Relaxed structures from a DFT study of Cu substituting for Si at the (111) twin boundary in MnP-type NiSi

They can include metastable forms and reference structures, such as a clean host or a free molecule. Learned potentials proposed many of the starting structures, and made any amorphous part.

A slab (CuNi120Si119), relaxed in r2SCAN with the first 42 atoms held:
240
Lattice="10.3848 6.2326 0 -7.9396 6.2326 0 0 0 37.08" pbc="T T F"
Si -6.46 6.604 17.323
Si -0.352 6.603 17.323
Si 5.756 6.603 17.323
Ni -4.723 5.061 17.432
Ni 1.385 5.062 17.432
Ni 7.494 5.061 17.432
Si -2.501 4.282 17.643
Si 3.607 4.282 17.643
Si 1.776 10.515 17.643
Ni 2.162 2.571 17.686
Si -0.055 3.265 17.675
Ni 0.33 8.804 17.686
Ni 6.438 8.804 17.686
Si -1.886 9.498 17.675
Si 4.222 9.498 17.675
Si -4.05 7.264 17.844
Si 2.059 7.263 17.844
Si 8.167 7.263 17.844
Ni 0.085 1.333 18.978
Ni -0.811 5.036 18.977
Ni 5.298 5.035 18.977
Ni -1.746 7.565 18.978
Ni 4.362 7.565 18.978
Ni 3.466 11.268 18.977
Si -4.04 7.27 20.108
Si 2.068 7.269 20.108
Si 8.176 7.269 20.108
Ni 2.168 2.575 20.275
Si -0.048 3.268 20.272
Si -2.494 4.283 20.309
Si 3.614 4.283 20.309
Ni 0.337 8.808 20.275
Ni 6.445 8.808 20.275
Si -1.879 9.5 20.272
Si 4.229 9.5 20.272
Si 1.783 10.516 20.309
Ni -4.713 5.064 20.511
Ni 1.395 5.064 20.511
Ni 7.504 5.064 20.511
Si -6.449 6.605 20.629
Si -0.341 6.605 20.629
Si 5.767 6.605 20.629
Ni -0.962 0.998 6.497
Ni -2.793 7.231 6.497
Ni 3.315 7.231 6.497
Ni -1.703 4.897 6.86
Ni 4.405 4.897 6.86
Ni 2.573 11.13 6.86
Si -5.633 5.252 7.184
Si 0.476 5.252 7.184
Si 6.584 5.252 7.184
Si 0.715 1.931 7.528
Si -1.794 2.801 7.473
Si 4.314 2.801 7.473
Si -1.117 8.164 7.528
Si 4.991 8.164 7.528
Si 2.483 9.033 7.473
Ni -3.954 3.648 7.609
Ni 2.155 3.648 7.609
Ni 0.323 9.88 7.609
Ni -5.076 7.368 7.868
Ni 1.032 7.368 7.868
Ni 7.14 7.368 7.868
Si -3.358 5.816 8.052
Si 2.75 5.816 8.052
Si 8.858 5.816 8.052
Ni -7.155 6.215 8.805
Ni -1.046 6.215 8.805
Ni 5.062 6.215 8.805
Ni -0.142 3.711 8.914
Ni 5.966 3.711 8.914
Ni 4.135 9.944 8.914
Si -4.021 4.026 9.793
Si 2.088 4.026 9.793
Si 0.256 10.258 9.793
Ni -2.259 2.535 9.916
Ni 3.85 2.535 9.916
Ni 2.018 8.768 9.916
Si 0 1.756 10.108
Si -5.48 6.988 10.109
Si 0.628 6.988 10.109
Si 6.736 6.988 10.109
Si -1.831 7.989 10.108
Si 4.277 7.989 10.109
Ni -3.24 6.218 10.314
Ni 2.868 6.218 10.314
Ni 8.976 6.218 10.314
Si -1.516 4.671 10.48
Si 4.592 4.671 10.48
Si 2.76 10.904 10.48
Ni -5.394 4.994 11.281
Ni 0.715 4.994 11.281
Ni 6.823 4.994 11.281
Ni 1.689 2.5 11.529
Ni -0.142 8.732 11.529
Ni 5.966 8.732 11.529
Si -2.161 2.814 12.206
Si 3.947 2.814 12.206
Si 2.115 9.046 12.206
Ni -0.446 1.292 12.439
Ni -2.277 7.524 12.439
Ni 3.831 7.524 12.439
Si -3.677 5.758 12.603
Si 2.432 5.758 12.604
Si 8.54 5.758 12.604
Si -6.138 6.747 12.669
Si -0.03 6.747 12.669
Si 6.078 6.747 12.669
Ni -1.429 4.983 12.79
Ni 4.679 4.983 12.79
Ni 2.848 11.215 12.79
Si 0.28 3.452 13.023
Si -1.552 9.685 13.023
Si 4.556 9.685 13.023
Ni -3.561 3.758 13.736
Ni 2.547 3.758 13.736
Ni 0.715 9.991 13.736
Ni -4.411 7.507 13.989
Ni 1.697 7.507 13.989
Ni 7.805 7.506 13.989
Si -0.324 1.557 14.73
Si -2.155 7.789 14.73
Si 3.953 7.79 14.73
Ni -6.545 6.264 14.98
Ni -0.437 6.264 14.98
Ni 5.671 6.264 14.98
Si -1.846 4.518 15.084
Si 4.263 4.518 15.084
Si 2.431 10.751 15.084
Si -4.31 5.503 15.171
Si 1.798 5.503 15.171
Si 7.906 5.503 15.171
Ni 0.403 3.721 15.306
Ni -1.428 9.954 15.307
Ni 4.68 9.954 15.307
Si 2.115 2.201 15.479
Si 0.284 8.433 15.48
Si 6.392 8.433 15.48
Ni -1.718 2.547 16.219
Ni -3.549 8.78 16.219
Ni 2.559 8.78 16.219
Ni -2.574 6.267 16.495
Ni 3.534 6.266 16.494
Ni 9.643 6.266 16.494
Ni -2.561 6.271 21.452
Ni 3.545 6.271 21.453
Ni 9.655 6.269 21.453
Ni -1.708 2.553 21.736
Ni -3.539 8.783 21.734
Ni 2.569 8.784 21.735
Si 2.125 2.199 22.476
Si 0.296 8.434 22.478
Si 6.401 8.432 22.474
Ni 0.415 3.724 22.637
Ni -1.416 9.954 22.637
Ni 4.692 9.954 22.636
Si -4.301 5.505 22.773
Si 1.807 5.506 22.774
Si 7.915 5.507 22.772
Si -1.831 4.527 22.875
Si 4.272 4.524 22.86
Si 2.443 10.755 22.876
Ni -6.537 6.266 22.981
Ni -0.426 6.27 22.982
Ni 5.683 6.267 22.972
Si -0.311 1.564 23.22
Si -2.145 7.792 23.218
Si 3.964 7.793 23.219
Ni -4.402 7.499 23.965
Ni 1.711 7.501 23.961
Ni 7.817 7.509 23.958
Ni -3.555 3.765 24.206
Ni 2.553 3.764 24.203
Ni 0.72 9.997 24.213
Si 0.3 3.467 24.933
Si -1.535 9.69 24.928
Si 4.568 9.692 24.926
Ni 4.693 4.99 25.142
Ni -1.413 5.001 25.182
Ni 2.85 11.225 25.183
Si 8.544 5.766 25.345
Si -6.116 6.735 25.297
Si 6.092 6.747 25.283
Si -0.008 6.76 25.299
Si -3.664 5.751 25.356
Si 2.453 5.755 25.367
Ni -0.426 1.3 25.507
Ni -2.262 7.522 25.506
Ni 3.843 7.529 25.505
Si -2.144 2.828 25.71
Si 3.967 2.823 25.71
Si 2.122 9.049 25.714
Ni 1.718 2.5 26.416
Ni -0.141 8.748 26.45
Ni 5.977 8.731 26.427
Ni -5.369 4.965 26.681
Ni 0.736 4.995 26.69
Ni 6.839 5 26.681
Si 4.548 4.682 27.442
Si -1.503 4.682 27.498
Si 2.784 10.905 27.493
Ni -3.225 6.197 27.636
Ni 2.832 6.207 27.644
Ni 9.029 6.219 27.608
Si 0.055 1.75 27.832
Si 6.792 6.988 27.837
Si -1.813 7.95 27.835
Si 4.293 7.93 27.832
Si -5.474 6.956 27.864
Si 0.606 6.984 27.88
Ni -2.205 2.508 27.966
Ni 3.868 2.497 27.972
Ni 2.038 8.724 27.972
Si -3.958 4.029 28.189
Si 2.167 4.042 28.162
Si 0.337 10.299 28.186
Ni 6.003 3.728 28.881
Ni -0.108 3.725 29.018
Ni 4.138 9.917 29.004
Ni 5.141 6.138 29.107
Ni -7.185 6.213 29.238
Ni -1.114 6.207 29.247
Si -3.227 5.826 30.029
Si 8.995 5.939 30.004
Ni -5.046 7.364 30.075
Ni 7.155 7.39 30.073
Ni 0.817 7.53 30.107
Si 4.349 2.842 30.348
Si -1.824 2.86 30.329
Ni 2.202 3.567 30.308
Si 0.897 5.368 30.292
Cu 3.012 6.423 30.311
Si 4.873 8.056 30.334
Si 2.465 8.96 30.319
Si 0.629 1.955 30.396
Ni -4.005 3.583 30.357
Si -1.297 8.277 30.411
Ni 0.336 9.938 30.366
Si -5.534 5.24 30.582
Si 6.682 5.242 30.565

A slab (CuNi120Si119), relaxed in r2SCAN with the first 42 atoms held:
240
Lattice="10.3848 6.2326 0 -7.9396 6.2326 0 0 0 37.08" pbc="T T F"
Si -6.46 6.604 17.323
Si -0.352 6.603 17.323
Si 5.756 6.603 17.323
Ni -4.723 5.061 17.432
Ni 1.385 5.062 17.432
Ni 7.494 5.061 17.432
Si -2.501 4.282 17.643
Si 3.607 4.282 17.643
Si 1.776 10.515 17.643
Ni 2.162 2.571 17.686
Si -0.055 3.265 17.675
Ni 0.33 8.804 17.686
Ni 6.438 8.804 17.686
Si -1.886 9.498 17.675
Si 4.222 9.498 17.675
Si -4.05 7.264 17.844
Si 2.059 7.263 17.844
Si 8.167 7.263 17.844
Ni 0.085 1.333 18.978
Ni -0.811 5.036 18.977
Ni 5.298 5.035 18.977
Ni -1.746 7.565 18.978
Ni 4.362 7.565 18.978
Ni 3.466 11.268 18.977
Si -4.04 7.27 20.108
Si 2.068 7.269 20.108
Si 8.176 7.269 20.108
Ni 2.168 2.575 20.275
Si -0.048 3.268 20.272
Si -2.494 4.283 20.309
Si 3.614 4.283 20.309
Ni 0.337 8.808 20.275
Ni 6.445 8.808 20.275
Si -1.879 9.5 20.272
Si 4.229 9.5 20.272
Si 1.783 10.516 20.309
Ni -4.713 5.064 20.511
Ni 1.395 5.064 20.511
Ni 7.504 5.064 20.511
Si -6.449 6.605 20.629
Si -0.341 6.605 20.629
Si 5.767 6.605 20.629
Ni -0.958 1.003 6.499
Ni -2.789 7.236 6.499
Ni 3.32 7.236 6.499
Ni -1.699 4.903 6.861
Ni 4.409 4.903 6.861
Ni 2.578 11.136 6.861
Si -5.628 5.258 7.186
Si 0.48 5.258 7.185
Si 6.588 5.258 7.185
Si 0.719 1.937 7.53
Si -1.79 2.806 7.474
Si 4.318 2.806 7.474
Si -1.112 8.17 7.53
Si 4.996 8.17 7.53
Si 2.487 9.039 7.474
Ni -3.949 3.653 7.61
Ni 2.159 3.653 7.61
Ni 0.327 9.886 7.61
Ni -5.072 7.373 7.87
Ni 1.036 7.373 7.869
Ni 7.144 7.373 7.869
Si -3.354 5.821 8.053
Si 2.754 5.821 8.053
Si 8.862 5.821 8.053
Ni -7.151 6.221 8.807
Ni -1.043 6.221 8.806
Ni 5.065 6.221 8.806
Ni -0.138 3.716 8.915
Ni 5.97 3.716 8.915
Ni 4.139 9.949 8.915
Si -4.017 4.031 9.794
Si 2.091 4.03 9.794
Si 0.26 10.263 9.794
Ni -2.255 2.54 9.917
Ni 3.853 2.54 9.917
Ni 2.022 8.773 9.917
Si 0.004 1.761 10.11
Si -5.476 6.993 10.111
Si 0.632 6.993 10.11
Si 6.74 6.993 10.11
Si -1.828 7.994 10.11
Si 4.28 7.994 10.109
Ni -3.237 6.223 10.316
Ni 2.871 6.223 10.315
Ni 8.979 6.223 10.315
Si -1.513 4.676 10.481
Si 4.595 4.676 10.482
Si 2.763 10.909 10.482
Ni -5.391 4.998 11.282
Ni 0.718 4.998 11.281
Ni 6.826 4.998 11.282
Ni 1.692 2.504 11.53
Ni -0.139 8.737 11.53
Ni 5.969 8.736 11.53
Si -2.158 2.817 12.207
Si 3.95 2.817 12.207
Si 2.119 9.05 12.207
Ni -0.443 1.295 12.439
Ni -2.275 7.528 12.439
Ni 3.834 7.527 12.439
Si -3.674 5.761 12.604
Si 2.434 5.761 12.604
Si 8.543 5.761 12.604
Si -6.136 6.751 12.669
Si -0.027 6.751 12.669
Si 6.081 6.751 12.669
Ni -1.427 4.987 12.791
Ni 4.682 4.986 12.791
Ni 2.85 11.219 12.791
Si 0.282 3.455 13.024
Si -1.55 9.688 13.024
Si 4.558 9.688 13.024
Ni -3.559 3.761 13.736
Ni 2.549 3.761 13.737
Ni 0.717 9.993 13.736
Ni -4.409 7.509 13.99
Ni 1.699 7.509 13.99
Ni 7.807 7.509 13.99
Si -0.322 1.559 14.73
Si -2.153 7.791 14.73
Si 3.955 7.791 14.73
Ni -6.544 6.266 14.98
Ni -0.436 6.266 14.98
Ni 5.673 6.266 14.98
Si -1.844 4.52 15.085
Si 4.264 4.52 15.085
Si 2.432 10.752 15.085
Si -4.309 5.505 15.171
Si 1.799 5.505 15.171
Si 7.907 5.505 15.171
Ni 0.404 3.723 15.307
Ni -1.427 9.956 15.307
Ni 4.681 9.956 15.307
Si 2.116 2.202 15.48
Si 0.285 8.435 15.48
Si 6.393 8.435 15.48
Ni -1.717 2.548 16.219
Ni -3.549 8.781 16.219
Ni 2.56 8.781 16.219
Ni -2.573 6.268 16.495
Ni 3.535 6.267 16.495
Ni 9.643 6.268 16.495
Ni 3.549 6.27 21.449
Ni -2.561 6.27 21.451
Ni 9.654 6.27 21.454
Ni -1.706 2.55 21.734
Ni -3.536 8.783 21.737
Ni 2.57 8.783 21.734
Si 2.128 2.196 22.475
Si 0.297 8.43 22.477
Si 6.406 8.434 22.477
Ni 0.419 3.718 22.631
Ni -1.413 9.952 22.64
Ni 4.696 9.953 22.634
Si -4.3 5.508 22.772
Si 1.81 5.501 22.77
Si 7.918 5.501 22.775
Si -1.832 4.523 22.87
Si 4.28 4.524 22.868
Si 2.445 10.755 22.867
Ni -6.534 6.266 22.976
Ni -0.424 6.265 22.977
Ni 5.684 6.266 22.979
Si -0.312 1.56 23.226
Si -2.14 7.79 23.223
Si 3.967 7.79 23.214
Ni -4.395 7.504 23.961
Ni 1.713 7.499 23.96
Ni 7.822 7.503 23.955
Ni -3.556 3.768 24.212
Ni 2.564 3.758 24.202
Ni 0.729 9.99 24.21
Si 0.301 3.454 24.921
Si -1.525 9.685 24.935
Si 4.576 9.671 24.922
Ni -1.415 4.993 25.168
Ni 4.701 4.989 25.171
Ni 2.867 11.213 25.161
Si 2.446 5.748 25.338
Si -6.12 6.744 25.284
Si -0.004 6.74 25.292
Si 6.115 6.737 25.295
Si -3.655 5.764 25.355
Si 8.567 5.759 25.35
Ni -0.424 1.299 25.523
Ni -2.251 7.522 25.517
Ni 3.859 7.513 25.502
Si -2.141 2.822 25.699
Si 3.966 2.816 25.718
Si 2.136 9.038 25.718
Ni 1.708 2.503 26.431
Ni -0.113 8.724 26.436
Ni 5.992 8.722 26.431
Ni -5.357 4.968 26.655
Ni 0.743 4.975 26.667
Ni 6.866 4.982 26.677
Si -1.507 4.697 27.481
Si 4.612 4.671 27.477
Si 2.777 10.877 27.454
Ni 2.9 6.198 27.602
Ni 9.017 6.202 27.636
Ni -3.225 6.215 27.653
Si -5.473 6.967 27.815
Si 4.328 7.925 27.831
Si -1.787 7.96 27.842
Si 0.075 1.715 27.9
Ni -2.206 2.488 27.939
Si 0.641 6.943 27.882
Si 6.766 6.956 27.89
Ni 3.883 2.512 27.977
Ni 2.042 8.714 27.985
Si -3.947 4.024 28.175
Si 2.151 4.049 28.177
Si 0.343 10.281 28.179
Ni -0.131 3.731 28.94
Ni 6.025 3.729 28.947
Ni 4.176 9.902 28.938
Ni -7.143 6.114 29.14
Ni -1.069 6.21 29.255
Ni 5.049 6.174 29.262
Si -3.194 5.828 30.022
Si 2.886 5.892 29.994
Ni -5.004 7.343 29.985
Si 9.081 5.939 30.058
Ni 1.019 7.339 30.126
Ni 7.181 7.407 30.11
Si -1.844 2.968 30.257
Ni 2.257 3.609 30.309
Ni 0.405 9.86 30.343
Cu 0.284 1.826 30.442
Si 4.384 2.741 30.364
Ni -3.99 3.64 30.363
Si -1.196 8.227 30.393
Si 4.893 8.174 30.388
Si 2.522 8.964 30.351
Si -5.549 5.274 30.527
Si 0.626 5.151 30.582
Si 6.779 5.236 30.558

A slab (CuNi120Si119), relaxed in r2SCAN with the first 42 atoms held:
240
Lattice="10.3848 6.2326 0 -7.9396 6.2326 0 0 0 37.08" pbc="T T F"
Si -6.46 6.604 17.323
Si -0.352 6.603 17.323
Si 5.756 6.603 17.323
Ni -4.723 5.061 17.432
Ni 1.385 5.062 17.432
Ni 7.494 5.061 17.432
Si -2.501 4.282 17.643
Si 3.607 4.282 17.643
Si 1.776 10.515 17.643
Ni 2.162 2.571 17.686
Si -0.055 3.265 17.675
Ni 0.33 8.804 17.686
Ni 6.438 8.804 17.686
Si -1.886 9.498 17.675
Si 4.222 9.498 17.675
Si -4.05 7.264 17.844
Si 2.059 7.263 17.844
Si 8.167 7.263 17.844
Ni 0.085 1.333 18.978
Ni -0.811 5.036 18.977
Ni 5.298 5.035 18.977
Ni -1.746 7.565 18.978
Ni 4.362 7.565 18.978
Ni 3.466 11.268 18.977
Si -4.04 7.27 20.108
Si 2.068 7.269 20.108
Si 8.176 7.269 20.108
Ni 2.168 2.575 20.275
Si -0.048 3.268 20.272
Si -2.494 4.283 20.309
Si 3.614 4.283 20.309
Ni 0.337 8.808 20.275
Ni 6.445 8.808 20.275
Si -1.879 9.5 20.272
Si 4.229 9.5 20.272
Si 1.783 10.516 20.309
Ni -4.713 5.064 20.511
Ni 1.395 5.064 20.511
Ni 7.504 5.064 20.511
Si -6.449 6.605 20.629
Si -0.341 6.605 20.629
Si 5.767 6.605 20.629
Ni -0.962 1 6.497
Ni -2.793 7.233 6.497
Ni 3.315 7.233 6.498
Ni -1.703 4.9 6.86
Ni 4.405 4.899 6.86
Ni 2.574 11.133 6.86
Si -5.632 5.254 7.185
Si 0.476 5.254 7.185
Si 6.584 5.254 7.184
Si 0.715 1.933 7.528
Si -1.793 2.803 7.473
Si 4.315 2.803 7.473
Si -1.116 8.166 7.528
Si 4.992 8.166 7.529
Si 2.483 9.036 7.473
Ni -3.953 3.65 7.609
Ni 2.155 3.65 7.609
Ni 0.323 9.883 7.609
Ni -5.076 7.37 7.868
Ni 1.032 7.37 7.868
Ni 7.14 7.37 7.868
Si -3.357 5.818 8.052
Si 2.751 5.818 8.052
Si 8.859 5.818 8.052
Ni -7.154 6.217 8.806
Ni -1.046 6.218 8.806
Ni 5.062 6.217 8.806
Ni -0.141 3.713 8.914
Ni 5.967 3.713 8.914
Ni 4.135 9.945 8.914
Si -4.02 4.028 9.793
Si 2.088 4.028 9.793
Si 0.257 10.26 9.793
Ni -2.258 2.537 9.916
Ni 3.85 2.537 9.916
Ni 2.019 8.77 9.916
Si 0.001 1.758 10.109
Si -5.479 6.99 10.11
Si 0.629 6.99 10.11
Si 6.737 6.99 10.11
Si -1.831 7.991 10.109
Si 4.277 7.991 10.109
Ni -3.24 6.22 10.315
Ni 2.869 6.22 10.315
Ni 8.977 6.22 10.315
Si -1.516 4.673 10.481
Si 4.592 4.673 10.481
Si 2.761 10.906 10.481
Ni -5.393 4.996 11.281
Ni 0.715 4.996 11.281
Ni 6.823 4.996 11.281
Ni 1.69 2.501 11.529
Ni -0.142 8.734 11.529
Ni 5.967 8.734 11.529
Si -2.161 2.815 12.207
Si 3.947 2.815 12.207
Si 2.116 9.048 12.207
Ni -0.445 1.293 12.439
Ni -2.277 7.526 12.439
Ni 3.832 7.525 12.439
Si -3.676 5.759 12.604
Si 2.432 5.759 12.604
Si 8.54 5.759 12.604
Si -6.138 6.749 12.669
Si -0.029 6.749 12.669
Si 6.079 6.748 12.669
Ni -1.429 4.984 12.791
Ni 4.679 4.984 12.79
Ni 2.848 11.217 12.791
Si 0.28 3.453 13.023
Si -1.551 9.686 13.023
Si 4.557 9.686 13.023
Ni -3.561 3.759 13.736
Ni 2.547 3.759 13.736
Ni 0.716 9.992 13.736
Ni -4.411 7.508 13.989
Ni 1.698 7.508 13.99
Ni 7.806 7.508 13.989
Si -0.323 1.558 14.73
Si -2.155 7.79 14.73
Si 3.954 7.79 14.73
Ni -6.545 6.265 14.98
Ni -0.437 6.265 14.98
Ni 5.672 6.265 14.98
Si -1.845 4.519 15.085
Si 4.263 4.519 15.084
Si 2.432 10.751 15.084
Si -4.31 5.504 15.171
Si 1.798 5.504 15.171
Si 7.906 5.504 15.171
Ni 0.403 3.722 15.307
Ni -1.428 9.954 15.307
Ni 4.68 9.955 15.307
Si 2.115 2.201 15.479
Si 0.284 8.434 15.48
Si 6.392 8.434 15.48
Ni -1.717 2.547 16.219
Ni -3.549 8.78 16.219
Ni 2.559 8.78 16.22
Ni -2.574 6.267 16.495
Ni 3.534 6.267 16.495
Ni 9.643 6.267 16.495
Ni 9.656 6.27 21.45
Ni -2.561 6.271 21.45
Ni 3.545 6.269 21.456
Ni -1.708 2.552 21.734
Ni -3.538 8.783 21.735
Ni 2.571 8.782 21.736
Si 2.127 2.199 22.477
Si 0.297 8.429 22.477
Si 6.402 8.427 22.475
Ni 0.417 3.721 22.635
Ni 4.695 9.95 22.637
Ni -1.413 9.953 22.636
Si -4.302 5.507 22.771
Si 1.81 5.501 22.777
Si 7.918 5.504 22.77
Si -1.832 4.525 22.866
Si 4.277 4.523 22.869
Si 2.448 10.756 22.868
Ni -6.534 6.268 22.978
Ni -0.424 6.266 22.979
Ni 5.684 6.264 22.978
Si -0.312 1.561 23.215
Si -2.141 7.792 23.218
Si 3.966 7.787 23.226
Ni -4.398 7.505 23.963
Ni 1.714 7.499 23.961
Ni 7.818 7.503 23.959
Ni -3.554 3.761 24.201
Ni 2.562 3.76 24.211
Ni 0.73 9.992 24.204
Si 0.302 3.457 24.928
Si -1.529 9.683 24.926
Si 4.575 9.677 24.927
Ni -1.416 4.992 25.16
Ni 4.699 4.984 25.17
Ni 2.863 11.218 25.167
Si -3.659 5.758 25.338
Si 8.556 5.754 25.339
Si -6.115 6.743 25.294
Si 0.002 6.739 25.301
Si 6.103 6.737 25.294
Si 2.448 5.75 25.359
Ni -0.424 1.288 25.501
Ni -2.252 7.524 25.506
Ni 3.849 7.516 25.524
Si -2.144 2.819 25.705
Si 3.963 2.816 25.729
Si 2.133 9.048 25.714
Ni 1.712 2.501 26.434
Ni -0.116 8.733 26.43
Ni 5.984 8.72 26.433
Ni -5.36 4.975 26.661
Ni 0.748 4.981 26.684
Ni 6.855 4.98 26.67
Si -1.507 4.681 27.461
Si 4.606 4.685 27.483
Si 2.779 10.921 27.478
Ni -3.219 6.207 27.613
Ni 8.997 6.206 27.616
Ni 2.886 6.206 27.652
Si 0.038 1.695 27.814
Si 4.314 7.947 27.848
Si -1.802 7.973 27.82
Si 6.74 6.946 27.893
Si -5.468 6.954 27.86
Si 0.641 6.95 27.894
Ni -2.245 2.493 27.952
Ni 3.878 2.506 27.992
Ni 2.048 8.729 27.97
Si -3.957 4.038 28.168
Si 2.155 4.051 28.208
Si 0.335 10.28 28.177
Ni -0.096 3.659 28.867
Ni 6.021 3.723 28.944
Ni 4.165 9.946 28.946
Ni -1.122 6.238 29.183
Ni -7.176 6.213 29.259
Ni 5.004 6.198 29.271
Si -3.204 5.849 29.993
Si 9.007 5.917 30.014
Si 2.764 5.869 30.055
Ni -5.03 7.322 30.075
Ni 1.025 7.436 30.077
Ni 7.178 7.416 30.098
Si 0.716 2.04 30.331
Si -1.756 2.93 30.276
Ni -3.936 3.618 30.336
Ni 2.39 3.561 30.34
Si 2.502 9.034 30.332
Si -1.154 8.183 30.392
Si 4.884 8.194 30.402
Si -3.492 8.899 30.373
Ni 0.361 9.904 30.353
Cu 0.551 5.146 30.614
Si -5.512 5.208 30.588
Si 6.71 5.261 30.571
